First-principles data

We ran r2SCAN+rVV10 on one Kr atom in amorphous SnO2 (at one cell's lowest site, centred 1.43 Å from the nearest atom of the undisturbed glass, closest contact Kr to O 2.61 Å, at rest) (remark: a learned potential made the glass; bonds of the glass change) and found that its guest harm. vib. freq. (highest, glass fixed) is 210 cm-1, its rigid-host harmonic frequency ω of guest mode 2 (in descending order of frequency) is 110 cm-1 and its ω$_{harm}$ of the guest (3rd highest mode, fixed host) is 80 cm-1.

We ran r2SCAN+rVV10 on one Ne atom in amorphous LaAlO3 (at one cell's lowest site, centred 2.4 Å from the nearest atom of the undisturbed glass, closest contact Ne to O 2.60 Å, at rest) (remark: a learned potential made the glass) and found that its guest harm. vib. freq. (highest, glass fixed) is 190 cm-1, its rigid-host harmonic frequency ω of guest mode 2 (in descending order of frequency) is 160 cm-1 and its ω$_{harm}$ of the guest (3rd highest mode, fixed host) is 50 cm-1.

When one Ar atom in glassy HfAl$_{2}$O$_{5}$ (most favorable site in one cell, center to nearest glass atom 0.64 Å before insertion, shortest contact after insertion 2.63 Å for Ar–Al, no thermal motion) is calculated with r2SCAN+rVV10 (remark: a learned potential made the glass; bonds of the glass change), the guest harm. vib. freq. (highest, glass fixed) is 260 cm-1, the rigid-host harmonic frequency ω of guest mode 2 (in descending order of frequency) is 160 cm-1 and the ω$_{harm}$ of the guest (3rd highest mode, fixed host) is 120 cm-1.

We ran r2SCAN+rVV10 on one H2O molecule in glassy As$_{2}$Se$_{3}$ (most favorable site in one cell, center to nearest glass atom 2.77 Å before insertion, shortest contact after insertion 2.38 Å for H–Se, no thermal motion) (remark: a learned potential made the glass) and found that its guest harm. vib. freq. (highest, glass fixed) is 3700 cm-1, its rigid-host harmonic frequency ω of guest mode 2 (in descending order of frequency) is 3500 cm-1, its ω$_{harm}$ of the guest (3rd highest mode, fixed host) is 1550 cm-1, its 4th highest harmonic vibrational wavenumber of the guest in the rigid glass is 540 cm-1, its 5th highest harmonic vibrational wavenumber of the guest in the rigid glass is 420 cm-1 and its 6th highest harmonic vibrational wavenumber of the guest in the rigid glass is 260 cm-1.

We ran r2SCAN+rVV10 on one N2 molecule in glassy Hf$_{2}$Si$_{2}$O$_{5}$N$_{2}$ (at one cell's bottleneck, in a ring of 2 Hf, 4 Si, 2 N and 4 O atoms, centred 1.79 Å from the nearest atom of the undisturbed glass, closest contact N to O 2.28 Å, at the transition state) (remark: a learned potential made the glass; for the intact gas, which may also react with the glass) and found that its guest harm. vib. freq. (highest, glass fixed) is 2270 cm-1, its rigid-host harmonic frequency ω of guest mode 2 (in descending order of frequency) is 390 cm-1, its ω$_{harm}$ of the guest (3rd highest mode, fixed host) is 380 cm-1, its 4th highest harmonic vibrational wavenumber of the guest in the rigid glass is 340 cm-1 and its 5th highest harmonic vibrational wavenumber of the guest in the rigid glass is 230 cm-1.

When one H2 molecule in glassy ZrSiO$_{4}$ (at one cell's bottleneck, in a ring of 5 Zr, 2 Si and 7 O atoms, centred 1.37 Å from the nearest atom of the undisturbed glass, closest contact H to O 1.92 Å, at the transition state) is calculated with r2SCAN+rVV10 (remark: a learned potential made the glass; bonds of the glass change), the guest harm. vib. freq. (highest, glass fixed) is 4160 cm-1, the rigid-host harmonic frequency ω of guest mode 2 (in descending order of frequency) is 1150 cm-1, the ω$_{harm}$ of the guest (3rd highest mode, fixed host) is 990 cm-1, the 4th highest harmonic vibrational wavenumber of the guest in the rigid glass is 710 cm-1 and the 5th highest harmonic vibrational wavenumber of the guest in the rigid glass is 400 cm-1.

We ran r2SCAN+rVV10 on one triplet O2 molecule in amorphous Si$_{40}$O$_{70}$ (SiOₓ, x = 1.75) (static, min.-energy site, 1 cell, d(center–nearest atom) = 3.11 Å in pristine glass, min. contact d(O···O) = 3.08 Å) (remark: the glass is a bond-switching model; the search can miss sites where the gas takes an electron or reacts) and found that its guest harm. vib. freq. (highest, glass fixed) is 1630 cm-1, its rigid-host harmonic frequency ω of guest mode 2 (in descending order of frequency) is 100 cm-1, its ω$_{harm}$ of the guest (3rd highest mode, fixed host) is 80 cm-1, its 4th highest harmonic vibrational wavenumber of the guest in the rigid glass is 60 cm-1, its 5th highest harmonic vibrational wavenumber of the guest in the rigid glass is 50 cm-1 and its 6th highest harmonic vibrational wavenumber of the guest in the rigid glass is 40 cm-1.